Calculated properties

| Compound | System | Theory | Remark | Result |
|---|---|---|---|---|
| N at the coincidence interface of Ir(111) with N-terminated WC-type TaN(0001) | most stable interstitial site that displaces no host atom, one solute atom per 1.02 nm², matched at 16:13 surface cells, rotated by 13.9°, TaN strained by 2.7% and 2.7% | r2SCAN | not checked against measurements; an idealized interface, with no sites tried inside the TaN | solute segregation energy, referenced to an interstitial site in bulk Ir (negative values favour segregation) -1.46 eV |
| boron at the coincidence-lattice interface between Ir(111) and the N-terminated (000$\bar{1}$) face of wurtzite-structure AlN | one solute atom per 0.77 nm², with AlN strained 1% and 1% to fit a 4:3 surface-cell match at 30° rotation | PBEsol | not checked against measurements; an idealized interface, with no sites tried inside the AlN | segregation energy at the most stable site, relative to an interstitial site in bulk Ir (negative = favorable segregation) -1.44 eV |